Simulation summary

Ar migration by the interstitial mechanism in Ti2N [P42/mnm] (at the highest saddle for diffusion along [001], Ar next to 8 Ti and 4 N) was studied in r2SCAN, where its d_min(Ar-Ti) equals 2.31 Å, its d_min(Ar-N) equals 2.62 Å, its shortest distance from Ar to any Ti site of the undistorted host lattice equals 1.93 Å and its jump length λ of the argon atom equals 1.21 Å. Ar bound to the Al vacancy in titanium trialuminide [I4/mmm, tetragonal] (the lowest of the inequivalent Al sites, Ar next to 4 Ti and 8 Al) was studied in r2SCAN, where its d_min(Ar-Ti) equals 2.72 Å, its d_min(Ar-Al) equals 2.99 Å and its distance from Ar to the nearest ideal Al lattice site (vacant) equals 0.00 Å. Within r2SCAN, the Ar interstitial (Arᵢ) in titanium monocarbide [Fm3̄m, cubic] (another low site, Ar takes a site of C and pushes that atom out, Ar next to 6 Ti and 13 C, host C displaced off the lattice sites, 0.06 Å from the nearest ideal C site) is found to have a d_min(Ar-Ti) of 2.44 Å and a d_min(Ar-C) of 2.75 Å.